Computed values

r2SCAN on r2SCAN+rVV10 geometries gives a surface Si atom (bonded to 3 Si, and to C of the adsorbate; 1.9 Å below the adsorbate-free surface's top heavy atom) beside reacted Hf(MeCp)2Me(OMe) (split into C13H17ClHfO (with Cl from the slab, with no bond to the surface) and CH3 (on Si)) on Cl-terminated Si(100)-(2×1) (one Cl per dimer atom) (surface coverage 0.42 nm⁻²) (remark: other products may be lower) a Bader charge of Si (ground state) of 0.91 e and a Bader charge of Si (with the core hole, counting its charge) of -0.64 e.
r2SCAN on r2SCAN+rVV10 geometries predicts that a Si atom (in Cl3Si; bonded to 3 Cl, and to As of the surface) of the adsorbed product of the step Si2Cl6 → SiCl3* + SiCl3* (SiCl3 = trichlorosilyl) on GaAs(110) (clean surface) (surface coverage 0.74 nm⁻²) (remark: the product may have lower forms) has a Bader charge of Si (ground state) of 2.40 e, a Bader charge of Si (with the core hole, counting its charge) of 1.58 e and an adsorbate's gain of Bader electrons with the core hole (which overstates the charge transfer) of 0.80.
r2SCAN gives an extra Si atom in amorphous Cu50Zr50 (relaxed from the largest voids, mean over sites) (remark: a learned potential made the glass) a Bader charge of Si (at rest) of -1.43 e, a Bader volume of Si (at rest) of 20.4 Å³, a magnetic moment of Si (at rest) of 0 μB and a distance from Si to its nearest atom (at rest) of 2.42 Å.
r2SCAN on r2SCAN+rVV10 geometries predicts that a Si atom (bonded to 2 H and 2 N) of intact adsorbed SiH2(NHtBu)2 on SiO$_{2}$ (amorphous, dried, strained and exposed Si, free OH: 1.4/nm²) (surface coverage 0.69 nm⁻²) (remark: one small patch, and a learned potential made the glass; the surface is metastable, as it has a lower form) has a Bader charge of Si (ground state) of 2.82 e, a Bader charge of Si (with the core hole, counting its charge) of 2.33 e and an adsorbate's gain of Bader electrons with the core hole (which overstates the charge transfer) of 0.11.